We ran r2SCAN+rVV10 on orthorhombic Cs2 P2 Pt1 (space group Cmcm) and found that its static dielectric constant is 11.

We ran r2SCAN+rVV10 on orthorhombic Pb2 Sb1 Te4 Tl1 (space group Cmmm) and found that its static dielectric constant is 238.

When PbBrCl3 (space group P21/c) is calculated with r2SCAN+rVV10, the static dielectric constant is 24.

We ran r2SCAN+rVV10 on rhombohedral Bi1 F3 (space group R-3) and found that its static dielectric constant is 14.

We ran r2SCAN meta-GGA on monoclinic Li2 S3 Zr1 (space group C2/c) and found that its static dielectric constant is 37.

We ran r2SCAN meta-GGA on Tl2SnF6 (space group P-3m1) and found that its static dielectric constant is 22.

When monoclinic O2 Pb1 Sr1 (space group C2/c) is calculated with r2SCAN meta-GGA, the static dielectric constant is 36.

When Rb2NaY(BO3)2 (space group P-3m1) is calculated with HSE06 hybrid DFT, the static dielectric constant is 8.

When Ti2NbO2N3 (space group C2/m) is calculated with r2SCAN meta-GGA, the static dielectric constant is 44.

We ran r2SCAN meta-GGA on rhombohedral Na1 O6 Sr3 Ta1 (space group R-3c) and found that its static dielectric constant is 16.

When tetragonal I1 Lu1 O1 (space group P4/nmm) is calculated with r2SCAN+rVV10, the static dielectric constant is 13.

We ran HSE06 hybrid DFT on rhombohedral As1 Ca2 O6 Sc1 (space group R-3) and found that its static dielectric constant is 28.

We ran r2SCAN meta-GGA on YCoO3 (space group Pnma) and found that its static dielectric constant is 17.

When hexagonal H1 I2 La1 (space group P6_3/mmc) is calculated with r2SCAN+D4, the static dielectric constant is 7.

When monoclinic C1 Cl1 La1 N2 (space group P2_1/m) is calculated with r2SCAN meta-GGA, the static dielectric constant is 14.

When CsHgBr3 (space group P3121) is calculated with r2SCAN+rVV10, the static dielectric constant is 13.

When tetragonal Ba1 Hf1 N2 (space group P4/nmm) is calculated with r2SCAN meta-GGA, the static dielectric constant is 28.

We ran r2SCAN meta-GGA on 3R-CuGaO2 and found that its static dielectric constant is 10.

When rhombohedral Cl12 Cs3 Ge3 In1 (space group R3m) is calculated with r2SCAN+rVV10, the static dielectric constant is 12.

When KNaAl2O(BO3)2 (space group C2) is calculated with r2SCAN meta-GGA, the static dielectric constant is 7.

We ran r2SCAN meta-GGA on CsVB2O6 (space group Cc) and found that its static dielectric constant is 8.

When cubic Ca1 H6 Ir1 K1 (space group F-43m) is calculated with r2SCAN meta-GGA, the static dielectric constant is 9.

When CuCoO2 delafossite is calculated with r2SCAN meta-GGA, the static dielectric constant is 12.

We ran r2SCAN+rVV10 on orthorhombic Cl3 Rb1 (space group Pnma) and found that its static dielectric constant is 7.